DFT results

Q: What does TPSS give for a sheet of MgZnPI (+3% uniaxial strain in its plane, at right angles to a shortest lattice vector) (remark: doubtful)?
A: The electron affinity (EA) is 2.15 eV.

Task: estimate the HSE06 result for a sheet of GaP (on the lattice of GaAs).
Answer: electron affinity (EA) 4.84 eV

Q: What does PBE give for an atomically thin sheet of SnSe₂?
A: The electron affinity (EA) is 5.27 eV.

Q: What does HSE06@PBE give for an atomically thin sheet of ordered In₀.₃₇₅Ga₀.₆₂₅Se (remark: doubtful)?
A: The electron affinity (EA) is 3.48 eV.

Task: estimate the PBE result for an atomically thin sheet of WSe₂ (both in-plane lattice constants changed by +1%).
Answer: electron affinity (EA) 3.69 eV

Task: estimate the r2SCAN result for a sheet of MgSnS2 (+4% uniaxial strain along a shortest lattice vector) (remark: doubtful).
Answer: electron affinity (EA) 4.60 eV

Q: What does RPBE give for a sheet of MoTe2?
A: The electron affinity (EA) is 3.83 eV.

Task: estimate the PBE result for an atomically thin sheet of SnSSe (remark: doubtful).
Answer: electron affinity (EA) 5.35 eV

Task: estimate the rVV10 result for a sheet of Hf2S3Se.
Answer: electron affinity (EA) 5.19 eV

Q: What does LDA give for a sheet of SnSe?
A: The electron affinity (EA) is 3.70 eV.

Task: estimate the SCAN result for an atomically thin sheet of PtPdSe₂S₂ (uniaxially strained by +2.25% along a shortest lattice vector).
Answer: electron affinity (EA) 4.23 eV

Q: What does PBEsol give for an atomically thin sheet of YOCl?
A: The electron affinity (EA) is 2.30 eV.